CaCu₂O₄ [No. 88], temperature: 600 K
functional: r2SCAN
lattice thermal conductivity along the a axis: 7.0 W/(m·K)
lattice thermal conductivity κl in the b direction: 7.0 W/(m·K)
lattice part of the thermal conductivity along c: 9.4 W/(m·K)

Se₂W [No. 186]
functional: r²SCAN+rVV10 and r²SCAN
averaged LO-phonon energy ELO: 30 meV

BaO₆WZr [No. 163], temperature: 300 K
functional: r2SCAN
phonon thermal conductivity in the a direction inside one 100 nm grain: 2.3 W/(m·K)
single-grain lattice thermal conductivity κl (b axis, 100 nm grain): 2.3 W/(m·K)
lattice thermal conductivity along the c axis within a single 100 nm grain: 1.2 W/(m·K)

Ge₂La₆NiS₁₄ [No. 143], temperature: 600 K
functional: r2SCAN
lattice thermal conductivity along the a axis: 0.84 W/(m·K)
lattice thermal conductivity κl in the b direction: 0.84 W/(m·K)
lattice part of the thermal conductivity along c: 1.0 W/(m·K)

La₅N₆Y [No. 12]
functional: r2SCAN
distance to the convex hull: 36 meV atom⁻¹
cohesion energy: 5.94 eV/atom
crystal density: 6.68 g/cm^3

Ba9Ge4O [I4/m], electrons
functional: HSE06 with spin–orbit coupling
Seebeck coefficient S at T = 600 K and doping concentration 1e+18 cm⁻³: -319 μV K⁻¹
Seebeck coefficient S at T = 600 K and doping concentration 1e+19 cm⁻³: -287 μV K⁻¹
Seebeck coefficient S at T = 600 K and doping concentration 1e+20 cm⁻³: -154 μV K⁻¹
Seebeck coefficient S at T = 600 K and doping concentration 1e+21 cm⁻³: -54 μV K⁻¹

In₂S₂Se₂Zn [No. 5]
functional: r²SCAN+rVV10
mean onsite force constant of the zinc atoms: 100 N/m
mean onsite force constant of the indium atoms: 155 N/m
mean onsite force constant of the selenium atoms: 128 N/m
mean onsite force constant of the sulfur atoms: 130 N/m

InMo4S8 [F-43m]
functional: r2SCAN
remark: has imaginary modes; without LO-TO splitting
highest optical phonon frequency at Γ: 462 cm⁻¹